| compound | space group | method | remark | photon energy at which the direct absorption coefficient reaches 1 μm⁻¹ [eV] | theoretical absorption onset relative to the band gap [eV] | photon energy at which the direct absorption coefficient reaches 10 μm⁻¹ [eV] | direct optical absorption coefficient α at λ = 589 nm [per μm] | maximum theoretical PV efficiency for a 0.5-micrometer-thick absorber (direct absorption only) [%] |
|---|---|---|---|---|---|---|---|---|
| Pr2(C2O4)3·6H2O | P21/c | r2SCAN+rVV10 shifted to the HSE06 gap | 4f levels left out | 5.54 | 0.28 | 6.29 | 0.00 | 0.0 |